Relaxed structures from a DFT study of an O vacancy near the interface of amorphous La2O3 on amorphous HfO2

They can include metastable forms and reference structures, such as a clean host or a free molecule. Learned potentials proposed many of the starting structures, and made any amorphous part.

A periodic cell (Hf40La36O133), relaxed in r2SCAN:
209
Lattice="11 0 0 0 11 0 0 0 24.8596" pbc="T T T"
La 1.95 9.243 0.038
O 4.43 6.178 0.304
Hf 9.621 7.143 0.297
O 8.252 2.205 0.363
La 1.164 4.809 0.414
O 0.527 7.481 0.799
La 7.618 10.58 0.911
O 0.686 10.867 0.866
La 4.429 1.946 1.107
La 7.514 4.396 1.421
O 8.83 8.539 1.427
O 0.31 2.988 1.511
O 9.51 5.601 1.618
O 5.888 8.592 1.577
O 2.864 8.616 2.022
O 6.034 0.582 2.307
O 4.282 3.718 2.514
La 4.046 6.011 2.8
O 1.557 5.633 2.928
La 0.782 0.756 2.971
O 6.418 5.816 3.027
O 3.261 0.847 3.146
La 0.834 7.88 3.22
La 4.551 9.782 3.215
O 9.457 0.166 3.383
La 7.73 7.761 3.402
O 8.097 3.483 3.506
La 10.573 4.204 3.563
La 7.566 1.234 4.046
O 9.809 7.749 4.405
O 1.115 9.935 4.43
O 1.005 2.568 4.501
La 3.483 2.758 4.565
O 6.654 9.467 4.553
O 3.927 8.147 4.938
O 4.169 5.029 5.022
La 6.552 4.577 5.11
O 5.806 2.33 5.477
O 7.351 6.655 5.749
La 9.905 9.995 5.65
O 10.138 4.375 5.791
O 8.566 0.872 6.203
La 2.655 10.375 6.227
La 2.751 6.388 6.532
O 0.738 7.535 6.5
La 5.762 8.257 6.506
La 9.632 6.493 6.596
O 2.773 1.801 6.691
La 0.427 2.579 6.856
O 5.064 10.42 7.137
O 0.591 10.716 7.152
La 6.673 1.071 7.426
O 9.111 8.775 7.586
O 1.692 4.446 7.665
O 3.159 8.517 7.808
O 4.414 5.548 8.01
La 3.741 3.299 8.313
La 0.66 8.745 8.544
O 9.669 6.117 8.974
O 5.97 8.005 9.099
O 0.53 2.238 9.273
La 4.425 9.871 9.404
O 7.351 0.054 9.502
O 4.424 1.277 9.578
La 7.874 4.899 9.724
La 8.123 8.857 9.679
La 0.595 4.86 9.968
La 4.078 6.496 10.042
O 1.779 7.005 10.026
O 2.157 10.195 9.968
La 9.651 1.048 10.147
O 10.278 9.677 10.33
O 2.847 3.902 10.44
O 9.443 3.601 10.636
La 2.093 1.308 10.755
O 5.915 4.162 11.14
La 6.071 1.809 11.245
O 3.962 8.527 11.579
La 1.36 8.794 11.755
O 7.9 5.917 11.853
O 8.322 1.253 12.085
O 0.071 1.34 12.228
O 7.68 9.57 12.329
O 3.844 1.62 12.374
O 4.39 5.857 12.418
O 10.8 7.123 12.389
O 0.942 4.675 12.474
La 3.111 3.862 12.848
La 9.644 3.281 12.933
Hf 6.361 5.146 12.888
La 8.676 7.705 13.143
O 2.04 10.723 13.191
O 7.191 3.313 13.38
Hf 4.239 7.685 13.362
Hf 8.04 0.034 13.595
O 6.024 0.768 13.61
O 2.229 7.509 13.625
O 6.236 7.198 13.701
Hf 0.74 6.189 13.862
Hf 3.879 0.362 14.01
Hf 0.409 0.57 14.126
O 9.866 9.898 14.134
O 4.416 9.432 14.435
O 9.57 1.507 14.546
O 5.221 4.38 14.526
O 1.312 2.296 14.629
O 10.592 4.583 14.76
O 2.379 5.043 14.922
O 7.888 5.829 14.869
Hf 6.273 2.458 14.97
O 4.167 2.009 15.062
O 10.303 7.26 15.054
O 4.458 7.061 15.512
O 7.642 8.965 15.461
O 7.484 0.787 15.674
Hf 6.565 7.126 15.782
O 2.698 10.867 15.89
Hf 1.119 3.714 16
O 8.067 3.335 16.081
Hf 9.71 8.954 16.071
O 10.972 0.028 16.201
Hf 4.117 4.901 16.152
Hf 9.375 5.435 16.184
Hf 3.948 9.096 16.422
O 5.109 0.029 16.466
Hf 9.271 1.455 16.675
O 5.443 3.014 16.885
O 2.907 3.435 16.894
O 0.388 5.68 16.912
Hf 6.822 10.273 17.04
O 8.666 7.192 17.068
Hf 3.759 1.532 17.175
O 10.662 2.922 17.174
O 5.926 5.576 17.234
O 2.222 8.379 17.193
O 5.752 8.459 17.25
O 8.819 10.451 17.436
Hf 1.438 10.354 17.547
O 3.331 6.052 17.657
O 10.842 8.937 17.744
Hf 7.095 3.667 17.879
O 1.835 1.387 18.032
O 8.746 4.885 18.081
O 7.883 1.82 18.211
Hf 1.414 6.63 18.309
O 3.483 10.332 18.259
O 1.413 4.518 19.01
Hf 4.822 6.261 18.986
O 6.236 10.348 18.985
O 10.105 1.062 19.118
O 4.598 1.706 19.141
Hf 0.568 2.641 19.177
Hf 8.87 6.537 19.202
O 8.457 8.523 19.226
Hf 9.843 10.024 19.327
O 0.926 10.323 19.561
O 6.831 6.519 19.665
O 10.841 6.976 19.657
O 7.016 3.43 19.878
O 4.429 4.565 19.851
Hf 4.457 10.81 19.946
O 2.699 6.658 20.098
O 4.761 7.967 20.076
Hf 6.665 8.646 20.145
Hf 8.43 1.871 20.349
O 9.935 3.311 20.314
O 1.712 2.616 20.848
Hf 5.237 2.851 20.803
Hf 2.413 4.689 20.834
O 8.465 10.772 20.776
O 10.33 9.141 21.239
O 3.145 9.672 21.161
O 9.05 5.88 21.283
O 5.734 9.977 21.406
O 0.626 5.228 21.493
Hf 1.214 9.97 21.472
O 6.693 1.683 21.642
O 4.114 1.079 21.657
Hf 3.596 7.663 21.843
O 7.542 7.968 21.798
Hf 10.806 7.046 21.928
O 3.704 3.514 22.054
Hf 10.106 4.059 22.278
O 6.092 4.262 22.279
O 9.082 2.21 22.41
O 1.523 8.145 22.427
Hf 7.329 5.958 22.47
Hf 8.545 9.596 22.526
O 2.967 5.866 22.594
O 1.079 0.454 22.7
O 5.356 6.71 22.681
Hf 2.451 2.05 22.854
Hf 4.987 10.738 23.119
O 9.675 8.106 23.344
O 0.643 3.152 23.359
O 8.373 4.414 23.407
Hf 7.251 2.581 23.474
Hf 4.48 4.788 23.619
O 4.106 8.846 23.643
O 10.596 5.777 23.65
O 6.695 9.456 23.832
O 9.072 10.763 23.956
O 3.35 0.598 24.122
O 6.054 0.994 24.212
O 3.059 3.445 24.443
O 7.404 6.643 24.429
La 10.462 1.484 24.579
Hf 5.681 7.777 24.639
O 5.85 3.64 24.718

A periodic cell (Hf40La36O133, charge +1, net moment 1 μB), relaxed in r2SCAN:
209
Lattice="11 0 0 0 11 0 0 0 24.8596" pbc="T T T"
La 1.953 9.256 0.034
O 4.427 6.187 0.3
Hf 9.622 7.159 0.292
O 8.246 2.206 0.36
La 1.145 4.811 0.412
O 0.532 7.487 0.784
La 7.601 10.595 0.898
O 0.685 10.871 0.889
La 4.432 1.958 1.108
La 7.527 4.403 1.396
O 8.851 8.563 1.433
O 0.282 3.002 1.534
O 9.507 5.631 1.635
O 5.895 8.609 1.566
O 2.868 8.614 2.028
O 6.037 0.6 2.326
O 4.282 3.722 2.531
La 4.026 6.02 2.772
O 1.539 5.651 2.945
La 0.784 0.776 2.984
O 6.412 5.836 3.01
O 3.262 0.854 3.189
La 0.814 7.896 3.198
La 4.555 9.788 3.211
La 7.742 7.77 3.381
O 9.469 0.208 3.452
O 8.084 3.491 3.492
La 10.557 4.215 3.581
La 7.558 1.248 4.073
O 9.805 7.75 4.424
O 1.098 9.943 4.44
O 1.008 2.604 4.52
La 3.474 2.781 4.575
O 6.675 9.466 4.558
O 4.157 5.073 5.008
O 3.926 8.203 4.972
La 6.54 4.61 5.055
O 5.804 2.385 5.551
La 9.889 10.008 5.66
O 10.051 4.328 5.838
O 7.361 6.637 5.775
La 2.647 10.364 6.21
O 8.516 0.874 6.256
La 2.774 6.4 6.537
O 0.757 7.525 6.51
La 5.785 8.263 6.498
La 9.646 6.498 6.596
O 2.767 1.788 6.696
La 0.43 2.56 6.862
O 5.107 10.419 7.146
O 0.583 10.721 7.16
La 6.613 1.092 7.46
O 9.114 8.768 7.603
O 1.694 4.448 7.66
O 3.169 8.523 7.825
O 4.462 5.501 8.017
La 3.702 3.296 8.321
La 0.666 8.741 8.547
O 9.659 6.118 8.989
O 5.981 8.018 9.106
O 0.553 2.255 9.29
La 4.406 9.856 9.413
O 7.445 0.146 9.52
O 4.513 1.285 9.552
La 7.853 4.93 9.721
La 8.121 8.869 9.683
La 0.592 4.861 9.978
La 4.077 6.475 10.048
O 1.783 6.987 10.012
O 2.151 10.209 9.975
La 9.704 0.995 10.191
O 2.851 3.909 10.444
O 10.288 9.64 10.352
O 9.348 3.53 10.589
La 2.11 1.312 10.784
O 5.95 4.145 11.116
La 6.108 1.791 11.302
O 3.955 8.507 11.569
O 7.877 5.953 11.796
La 1.362 8.786 11.766
O 8.35 1.233 12.117
O 0.092 1.327 12.232
O 7.692 9.573 12.323
O 3.877 1.613 12.366
O 4.405 5.838 12.406
O 10.806 7.1 12.376
O 0.932 4.649 12.465
La 9.653 3.25 12.934
La 3.111 3.85 12.869
Hf 6.371 5.148 12.883
La 8.687 7.705 13.132
O 2.057 10.73 13.178
O 7.196 3.309 13.367
Hf 4.241 7.67 13.359
Hf 8.062 0.012 13.625
O 6.039 0.762 13.613
O 2.231 7.489 13.616
O 6.24 7.194 13.687
Hf 0.736 6.172 13.86
Hf 3.893 0.354 14.018
O 9.885 9.883 14.139
Hf 0.438 0.562 14.159
O 4.415 9.418 14.422
O 5.226 4.38 14.513
O 9.59 1.495 14.554
O 1.321 2.301 14.628
O 10.59 4.566 14.753
O 7.889 5.819 14.835
O 2.38 5.037 14.914
Hf 6.28 2.46 14.972
O 10.303 7.245 15.043
O 4.17 2.016 15.051
O 7.643 8.973 15.438
O 4.463 7.052 15.501
O 7.492 0.793 15.676
Hf 6.574 7.125 15.773
O 2.686 10.864 15.869
Hf 1.121 3.716 16.011
O 8.067 3.343 16.078
Hf 4.125 4.899 16.149
Hf 9.707 8.933 16.074
O 10.976 0.028 16.212
Hf 9.365 5.414 16.172
O 5.102 0.027 16.435
Hf 3.945 9.088 16.412
Hf 9.277 1.448 16.694
O 5.444 3.016 16.878
O 2.913 3.435 16.891
O 0.381 5.673 16.901
O 8.645 7.182 17.043
Hf 6.815 10.276 17.033
Hf 3.759 1.533 17.172
O 10.659 2.925 17.173
O 5.928 5.576 17.227
O 2.223 8.375 17.188
O 5.753 8.461 17.23
O 8.815 10.436 17.427
Hf 1.44 10.348 17.549
O 3.329 6.048 17.647
O 10.843 8.924 17.743
Hf 7.092 3.669 17.882
O 1.836 1.387 18.023
O 8.745 4.882 18.078
O 7.868 1.816 18.207
O 3.486 10.335 18.241
Hf 1.409 6.624 18.303
O 1.409 4.511 19.004
Hf 4.817 6.258 18.983
O 6.231 10.343 18.974
O 10.092 1.061 19.082
O 4.597 1.704 19.134
Hf 0.566 2.635 19.177
Hf 8.866 6.529 19.203
O 8.454 8.514 19.215
Hf 9.837 10.02 19.318
O 0.917 10.335 19.557
O 6.826 6.514 19.663
O 10.838 6.966 19.653
O 4.424 4.56 19.847
O 7.013 3.427 19.879
Hf 4.453 10.807 19.94
O 2.696 6.653 20.089
O 4.758 7.966 20.067
Hf 6.663 8.642 20.139
Hf 8.423 1.868 20.345
O 9.933 3.299 20.314
O 1.706 2.613 20.85
Hf 5.229 2.849 20.801
Hf 2.409 4.687 20.83
O 8.466 10.773 20.768
O 3.136 9.669 21.144
O 10.328 9.136 21.229
O 9.046 5.874 21.28
O 5.728 9.975 21.397
O 0.622 5.223 21.495
Hf 1.208 9.971 21.469
O 6.685 1.677 21.642
O 4.105 1.077 21.651
Hf 3.592 7.666 21.835
O 7.543 7.968 21.793
Hf 10.805 7.044 21.923
O 3.699 3.512 22.056
Hf 10.099 4.056 22.277
O 6.088 4.26 22.279
O 9.072 2.21 22.408
O 1.521 8.146 22.422
Hf 7.325 5.959 22.469
Hf 8.545 9.598 22.52
O 2.967 5.868 22.585
O 1.078 0.446 22.71
O 5.356 6.714 22.68
Hf 2.444 2.05 22.857
Hf 4.986 10.744 23.111
O 9.677 8.111 23.337
O 0.634 3.149 23.366
O 8.367 4.415 23.413
Hf 7.245 2.583 23.467
Hf 4.473 4.791 23.614
O 4.104 8.854 23.635
O 10.588 5.778 23.651
O 6.694 9.464 23.823
O 9.072 10.762 23.955
O 3.351 0.604 24.126
O 6.048 0.998 24.216
O 3.05 3.452 24.449
O 7.407 6.653 24.429
La 10.456 1.48 24.584
Hf 5.68 7.785 24.629
O 5.843 3.644 24.721

A periodic cell (Hf40La36O133, charge +2), relaxed in r2SCAN:
209
Lattice="11 0 0 0 11 0 0 0 24.8596" pbc="T T T"
O 4.449 6.202 0.308
Hf 9.594 7.171 0.266
O 8.233 2.245 0.361
La 1.125 4.836 0.385
O 0.513 7.498 0.757
La 7.603 10.646 0.903
O 0.64 10.887 0.884
La 4.439 2.008 1.107
La 7.469 4.438 1.394
O 8.856 8.584 1.434
O 0.232 3.024 1.549
O 9.457 5.672 1.65
O 5.893 8.644 1.564
O 2.817 8.65 2.005
O 6.028 0.636 2.349
O 4.488 3.725 2.645
La 4.004 6.041 2.744
O 1.529 5.635 2.858
La 0.711 0.8 2.959
O 6.395 5.936 3.023
O 3.194 0.93 3.113
La 0.78 7.885 3.131
La 4.497 9.849 3.146
La 7.748 7.807 3.334
O 9.359 0.242 3.411
O 8.039 3.535 3.493
La 10.505 4.239 3.551
La 7.512 1.306 4.092
O 9.798 7.666 4.419
O 0.943 9.947 4.426
O 0.958 2.628 4.51
La 3.411 2.776 4.581
O 6.684 9.554 4.63
O 3.903 8.386 4.909
La 6.446 4.631 5.019
O 4.09 5.186 5.006
O 5.712 2.426 5.722
La 9.757 9.998 5.664
O 7.368 6.568 5.825
O 9.984 4.273 5.866
La 2.37 10.15 6.216
O 8.521 0.951 6.287
La 5.806 8.245 6.365
O 0.888 7.627 6.541
O 2.731 1.531 6.569
La 9.694 6.469 6.557
La 2.83 6.328 6.682
La 0.339 2.487 6.801
O 0.392 10.667 7.188
La 6.612 1.036 7.521
O 1.732 4.361 7.491
O 9.139 8.697 7.596
O 3.656 8.494 7.734
O 4.537 5.181 8.042
O 6.203 9.851 7.981
La 3.565 3.079 8.261
La 0.428 8.59 8.666
O 9.953 6.212 8.976
O 0.824 2.264 9.218
O 4.612 1.114 9.44
O 7.643 0.853 9.544
La 4.362 9.66 9.544
La 7.95 9.126 9.568
O 6.584 7.215 9.781
La 8.007 5.236 9.858
O 1.957 6.916 9.878
O 2.13 10.121 9.91
La 0.718 4.827 9.991
La 4.314 6.127 10.14
La 9.863 1.095 10.197
O 10.138 9.622 10.32
O 9.538 3.553 10.511
O 3.006 3.853 10.473
La 2.195 1.233 10.821
O 6.114 4.228 11.087
La 6.22 1.832 11.326
O 4.01 8.406 11.581
La 1.5 8.695 11.771
O 8.448 1.265 12.134
O 8.251 5.611 12.119
O 0.204 1.399 12.231
O 3.954 1.555 12.339
O 7.688 9.622 12.257
O 10.912 7.119 12.359
O 1.011 4.663 12.48
O 4.464 5.735 12.512
La 9.644 3.337 12.899
La 3.128 3.762 12.971
Hf 6.47 5.101 12.982
La 8.75 7.743 13.025
O 2.104 10.713 13.138
O 7.191 3.22 13.381
Hf 4.322 7.598 13.392
Hf 8.118 0.024 13.606
O 6.08 0.726 13.611
O 2.3 7.465 13.645
O 6.345 7.168 13.653
Hf 0.783 6.162 13.884
Hf 3.949 0.31 14.012
Hf 0.485 0.596 14.147
O 9.902 9.886 14.102
O 4.46 9.375 14.416
O 9.659 1.521 14.548
O 5.291 4.339 14.565
O 1.402 2.301 14.659
O 10.637 4.551 14.76
O 2.421 5.033 14.944
O 7.876 5.739 14.895
O 4.189 1.997 15.025
Hf 6.298 2.397 15.002
O 10.295 7.238 14.995
O 7.679 8.965 15.424
O 4.547 7.021 15.499
O 7.55 0.767 15.66
Hf 6.657 7.123 15.786
O 2.724 10.837 15.845
Hf 1.163 3.717 16.047
Hf 9.736 8.928 16.04
O 8.104 3.308 16.09
O 0.009 0.009 16.183
Hf 4.181 4.891 16.183
Hf 9.393 5.38 16.177
O 5.147 0.029 16.405
Hf 3.988 9.078 16.411
Hf 9.311 1.448 16.679
O 5.473 2.977 16.893
O 2.962 3.43 16.91
O 0.414 5.69 16.886
O 8.66 7.164 17.027
Hf 6.852 10.274 17.041
Hf 3.778 1.518 17.17
O 10.675 2.937 17.179
O 2.261 8.369 17.178
O 5.796 8.461 17.236
O 5.958 5.558 17.27
O 8.854 10.428 17.411
Hf 1.464 10.334 17.524
O 3.359 6.058 17.653
O 10.87 8.901 17.716
Hf 7.118 3.651 17.884
O 1.843 1.383 17.996
O 8.767 4.874 18.085
O 7.89 1.792 18.206
O 3.517 10.346 18.216
Hf 1.429 6.641 18.298
O 1.418 4.511 18.996
Hf 4.839 6.252 19
O 6.243 10.355 18.973
O 10.114 1.053 19.093
O 4.594 1.703 19.138
Hf 0.575 2.627 19.178
Hf 8.877 6.532 19.196
O 8.455 8.516 19.194
Hf 9.855 10.01 19.296
O 0.937 10.318 19.528
O 10.845 6.974 19.645
O 6.844 6.512 19.709
O 7.015 3.41 19.878
O 4.42 4.559 19.86
Hf 4.461 10.809 19.938
O 2.702 6.661 20.09
O 4.771 7.977 20.06
Hf 6.675 8.655 20.143
Hf 8.427 1.857 20.341
O 9.938 3.296 20.306
O 1.713 2.612 20.849
Hf 5.224 2.848 20.804
Hf 2.409 4.691 20.826
O 8.468 10.766 20.752
O 3.138 9.674 21.127
O 10.335 9.148 21.213
O 9.056 5.886 21.271
Hf 1.212 9.984 21.448
O 5.729 9.984 21.4
O 0.625 5.236 21.494
O 4.101 1.082 21.654
O 6.681 1.675 21.653
Hf 3.593 7.683 21.825
O 7.557 7.99 21.8
Hf 10.809 7.06 21.912
O 3.693 3.518 22.07
Hf 10.092 4.071 22.257
O 6.078 4.276 22.264
O 9.071 2.222 22.407
Hf 7.32 5.972 22.438
O 1.524 8.165 22.411
Hf 8.552 9.621 22.517
O 2.963 5.885 22.585
O 1.083 0.446 22.71
O 5.353 6.735 22.677
Hf 2.44 2.059 22.862
Hf 4.992 10.767 23.114
O 9.701 8.151 23.334
O 0.634 3.165 23.356
O 8.357 4.434 23.389
Hf 7.239 2.606 23.459
Hf 4.468 4.819 23.601
O 10.567 5.794 23.643
O 4.102 8.878 23.636
O 6.698 9.491 23.824
O 9.057 10.795 23.954
O 3.35 0.627 24.134
O 6.042 1.022 24.235
O 7.413 6.678 24.41
O 3.046 3.491 24.478
La 10.435 1.513 24.566
Hf 5.686 7.816 24.616
O 5.833 3.668 24.705
La 1.92 9.297 24.853

A periodic cell (Hf40La36O133, charge +1, net moment 1 μB), relaxed in r2SCAN:
209
Lattice="11 0 0 0 11 0 0 0 24.8596" pbc="T T T"
La 1.904 9.259 -0.002
O 4.448 6.177 0.315
Hf 9.586 7.136 0.28
O 8.239 2.23 0.364
La 1.15 4.819 0.39
O 0.503 7.465 0.786
La 7.616 10.615 0.915
O 0.635 10.868 0.858
La 4.427 1.968 1.097
La 7.448 4.399 1.438
O 8.828 8.549 1.425
O 0.266 2.998 1.523
O 5.883 8.593 1.579
O 9.437 5.633 1.653
O 2.808 8.637 1.991
O 6.009 0.593 2.322
O 4.428 3.704 2.583
La 4.029 6.021 2.795
La 0.705 0.769 2.944
O 1.539 5.606 2.885
O 3.19 0.869 3.115
O 6.402 5.87 3.062
La 4.492 9.797 3.15
La 0.803 7.855 3.171
O 9.35 0.188 3.375
La 7.733 7.771 3.359
O 8.034 3.49 3.528
La 10.525 4.204 3.546
La 7.486 1.254 4.086
O 9.797 7.693 4.407
O 0.97 9.934 4.417
O 0.965 2.567 4.499
La 3.43 2.748 4.556
O 6.622 9.515 4.604
O 3.901 8.184 4.835
O 4.123 5.069 5.026
La 6.491 4.586 5.111
O 5.718 2.333 5.617
La 9.787 9.989 5.65
O 10.089 4.325 5.812
O 7.372 6.61 5.784
La 2.401 10.249 6.196
O 8.523 0.918 6.255
La 5.783 8.233 6.38
O 0.841 7.618 6.519
O 2.763 1.609 6.617
La 2.81 6.368 6.609
La 9.682 6.474 6.568
La 0.39 2.534 6.824
O 0.444 10.697 7.163
La 6.671 1.096 7.539
O 1.761 4.378 7.521
O 9.167 8.72 7.586
O 3.56 8.621 7.663
O 6.171 9.866 7.947
O 4.459 5.4 8.013
La 3.683 3.195 8.237
La 0.465 8.63 8.638
O 9.923 6.169 8.958
O 0.759 2.286 9.232
O 4.55 1.125 9.475
La 4.361 9.71 9.515
O 7.632 0.631 9.603
La 7.951 9.125 9.553
La 7.957 5.186 9.814
O 6.532 7.229 9.751
O 1.928 6.978 9.901
O 2.124 10.158 9.914
La 0.701 4.846 9.975
La 9.839 1.097 10.212
La 4.295 6.207 10.155
O 10.164 9.617 10.322
O 3.006 3.874 10.437
O 9.528 3.566 10.553
La 2.209 1.286 10.761
O 6.051 4.252 11.135
La 6.206 1.855 11.287
O 4.009 8.447 11.585
La 1.476 8.733 11.761
O 8.428 1.287 12.14
O 8.223 5.617 12.125
O 0.195 1.4 12.227
O 3.946 1.585 12.34
O 7.686 9.618 12.274
O 10.905 7.131 12.364
O 1.025 4.686 12.476
O 4.433 5.775 12.533
La 9.62 3.366 12.897
La 3.136 3.788 12.951
Hf 6.452 5.117 12.982
La 8.742 7.736 13.02
O 2.103 10.723 13.155
O 7.181 3.237 13.388
Hf 4.309 7.635 13.396
Hf 8.102 0.032 13.597
O 6.071 0.739 13.608
O 6.333 7.187 13.665
O 2.289 7.503 13.653
Hf 0.789 6.182 13.876
Hf 3.941 0.33 14.001
Hf 0.473 0.612 14.122
O 9.9 9.902 14.1
O 4.47 9.404 14.433
O 9.654 1.539 14.549
O 5.28 4.347 14.57
O 1.403 2.307 14.654
O 10.642 4.571 14.76
O 2.423 5.046 14.946
O 7.876 5.758 14.907
O 4.189 1.999 15.036
Hf 6.294 2.405 14.998
O 10.297 7.25 15.002
O 7.681 8.975 15.437
O 4.541 7.042 15.51
O 7.547 0.771 15.66
Hf 6.651 7.136 15.788
O 2.74 10.85 15.869
Hf 1.162 3.724 16.033
Hf 9.741 8.947 16.034
O 8.106 3.312 16.087
O 0.013 0.014 16.178
Hf 4.175 4.901 16.183
Hf 9.399 5.406 16.176
O 5.157 0.043 16.442
Hf 3.994 9.093 16.424
Hf 9.314 1.456 16.661
O 5.474 2.985 16.899
O 2.957 3.436 16.909
O 0.417 5.699 16.895
O 8.669 7.178 17.038
Hf 6.862 10.28 17.051
Hf 3.779 1.523 17.173
O 10.686 2.932 17.179
O 2.264 8.376 17.181
O 5.957 5.566 17.27
O 5.802 8.469 17.25
O 8.863 10.444 17.419
Hf 1.466 10.34 17.524
O 3.36 6.065 17.661
O 10.871 8.91 17.714
Hf 7.126 3.655 17.88
O 1.848 1.381 18.012
O 8.773 4.882 18.08
O 7.91 1.8 18.207
O 3.517 10.34 18.237
Hf 1.434 6.649 18.302
O 1.423 4.518 19.001
Hf 4.847 6.256 19.001
O 6.253 10.361 18.986
O 10.13 1.05 19.13
O 4.599 1.705 19.144
Hf 0.578 2.634 19.177
Hf 8.883 6.537 19.195
O 8.461 8.52 19.2
Hf 9.863 10.01 19.304
O 0.947 10.298 19.533
O 10.85 6.983 19.65
O 6.851 6.514 19.705
O 7.023 3.415 19.874
O 4.428 4.563 19.861
Hf 4.469 10.811 19.946
O 2.706 6.663 20.1
O 4.777 7.976 20.068
Hf 6.681 8.656 20.146
Hf 8.437 1.857 20.345
O 9.939 3.307 20.305
O 1.718 2.615 20.846
Hf 5.236 2.849 20.804
Hf 2.414 4.692 20.829
O 8.47 10.758 20.759
O 10.338 9.144 21.227
O 3.152 9.675 21.151
O 9.061 5.889 21.273
O 5.739 9.982 21.409
O 0.629 5.237 21.494
Hf 1.22 9.976 21.452
O 6.695 1.68 21.646
O 4.114 1.081 21.659
Hf 3.598 7.671 21.834
O 7.557 7.982 21.803
Hf 10.808 7.055 21.921
O 3.699 3.515 22.062
Hf 10.1 4.066 22.258
O 6.082 4.269 22.267
O 9.086 2.212 22.406
Hf 7.324 5.962 22.439
O 1.527 8.155 22.415
Hf 8.555 9.609 22.523
O 2.964 5.875 22.596
O 1.078 0.451 22.694
O 5.354 6.721 22.677
Hf 2.447 2.052 22.853
Hf 4.987 10.743 23.121
O 9.701 8.137 23.349
O 0.643 3.162 23.35
O 8.364 4.421 23.378
Hf 7.247 2.592 23.465
Hf 4.476 4.802 23.608
O 10.576 5.781 23.647
O 4.099 8.854 23.647
O 6.693 9.468 23.838
O 9.05 10.789 23.954
O 3.342 0.605 24.125
O 6.045 1.005 24.222
O 7.409 6.654 24.409
O 3.052 3.465 24.461
La 10.443 1.505 24.555
Hf 5.683 7.79 24.626
O 5.84 3.645 24.704
